geikielite (MgTiO3), Nb substituting for Ti (Nb_Ti), 25% Nb-doped | DFT-PBEsol | net spin moment of the cell: 0.999 μB | largest spin moment on one atom: 0.391 μB
InGaO3 in P63/mmc, neutral In vacancy, 30-atom cell | DFT-PBE | net spin moment of the cell: 3 μB | largest spin moment on one atom: 0.298 μB
monoclinic InGa2AlO6 in Cm, no. 8, Zn substituting for Ga (Zn_Ga) (4-fold site), 1 out of 8 | DFT-r2SCAN | net spin moment of the cell: 1 μB | largest spin moment on one atom: 0.256 μB
Ge2Sn3SiN8 in Pm, C substituting for N (site 3 of 8), 6.25% C | DFT (LDA) | net spin moment of the cell: 1 μB | largest spin moment on one atom: 0.721 μB
phenacite-type Ge3N4, C substituting for N (C_N) (site 2 of 2), 12.5% C-doped | DFT-PBE (remark: doubtful) | net spin moment of the cell: 0.111 μB | largest spin moment on one atom: 0.100 μB
AgCrS2 in R3m, neutral Ag vacancy, under -2% of biaxial strain in the (0001) plane, 28-atom cell | LAK | net spin moment of the cell: 20 μB | largest spin moment on one atom: 2.969 μB
Sb2SeTe2, As substituting for Se in a sheet, under +1.2% of biaxial strain in its plane, 1 in 7 | DFT (LDA) (remark: doubtful) | net spin moment of the cell: 0.003 μB | largest spin moment on one atom: 0.000 μB
monoclinic MgZn4SSe4 in Cm, no. 8, As substituting for Se (As_Se) (site 3 of 4), 1 out of 12 | PW91 (remark: doubtful: the moment doesn't fit the electron count, so bands are partly filled on this k-mesh) | net spin moment of the cell: 0.571 μB | largest spin moment on one atom: 0.132 μB
hexagonal Ge3Si3N8 in P-6, no. 174, C substituting for N (C_N) (next to 3 Si), 1 out of 16 | DFT-r2SCAN | net spin moment of the cell: 0.999 μB | largest spin moment on one atom: 0.395 μB
tetragonal ZrSn2GeO8 in I-4, no. 82, neutral Sn vacancy (V_Sn) (4-fold site), 24 atoms/cell | DFT-PBE | net spin moment of the cell: 4 μB | largest spin moment on one atom: 0.568 μB
trigonal SnSSe in P3m1, no. 156, neutral Sn vacancy (V_Sn) (next to 3 S and 3 Se), 36 atoms/cell | PBE+D3(BJ) (remark: doubtful: the moment doesn't fit the electron count, so bands are partly filled on this k-mesh) | net spin moment of the cell: 0.685 μB | largest spin moment on one atom: 0.117 μB
rhombohedral Zn2GaAl3O8 in R-3m, no. 166, neutral Zn antisite on the Al site (Zn_Al), 28 atoms/cell | PBE+U | net spin moment of the cell: 0.998 μB | largest spin moment on one atom: 0.132 μB
In2Si2O7 in C2/m, neutral Si vacancy, 33-atom cell | DFT-PBEsol (remark: doubtful) | net spin moment of the cell: 4 μB | largest spin moment on one atom: 0.855 μB
trigonal InGa3Al2N6 in P3m1, no. 156, Cd substituting for Al (Cd_Al) (site 1 of 2), 1 out of 6 | DFT-PBEsol (remark: doubtful: the moment doesn't fit the electron count, so bands are partly filled on this k-mesh) | net spin moment of the cell: 0.716 μB | largest spin moment on one atom: 0.072 μB
monoclinic LaBr2Cl in Pm, no. 6, Ca substituting for La (Ca_La) (next to 7 Br and 2 Cl), 25% Ca-doped | optB86b-vdW | net spin moment of the cell: 1 μB | largest spin moment on one atom: 0.236 μB
gamma-Sn3N4, neutral Sn vacancy (V_Sn) (6-fold site), 28 atoms/cell | rSCAN | net spin moment of the cell: 4 μB | largest spin moment on one atom: 0.503 μB
trigonal GeSi3 in P3m1, no. 156, neutral Si vacancy (V_Si) (next to 3 Ge and 1 Si), 36 atoms/cell | rSCAN (remark: doubtful) | net spin moment of the cell: 0.500 μB | largest spin moment on one atom: 0.145 μB
HfCo2 in Fd-3m, Ni substituting for Co, 1 in 16 | DFT-PBEsol (remark: doubtful) | net spin moment of the cell: 5.938 μB
trigonal In3GaTe2Se2 in P3m1, no. 156, neutral Ga antisite on the Te site (Ga_Te) (next to 3 In), 32 atoms/cell | BLYP+D3 (remark: doubtful) | net spin moment of the cell: 0.193 μB | largest spin moment on one atom: 0.022 μB
triclinic Cd2SSe in P1, no. 1, As substituting for S (As_S) (site 1 of 3), 1 out of 6 | HSE06+D3(BJ) (remark: doubtful) | net spin moment of the cell: 0.000 μB | largest spin moment on one atom: 0.000 μB
rhombohedral MgZnO2 in R-3m, no. 166, neutral Zn vacancy (V_Zn), 52 atoms/cell | DFT-HSE06 (remark: doubtful) | net spin moment of the cell: 2 μB
beta-Si3N4, Ge substituting for N (Ge_N) (site 1 of 2), 1 out of 16 | PBE+D3(BJ) (remark: doubtful) | net spin moment of the cell: 0.500 μB | largest spin moment on one atom: 0.159 μB
monoclinic Hg2Zn3S2Te3 in Cm, no. 8, Al substituting for Zn (Al_Zn) (site 1 of 3), 1 out of 9 | DFT-PBEsol (remark: doubtful) | net spin moment of the cell: 0.420 μB | largest spin moment on one atom: 0.023 μB
tetragonal YScInN3 in I4mm, no. 107, neutral Sc vacancy (V_Sc), 30 atoms/cell | DFT-PBEsol (remark: doubtful: the moment doesn't fit the electron count, so bands are partly filled on this k-mesh) | net spin moment of the cell: 1.855 μB | largest spin moment on one atom: 0.182 μB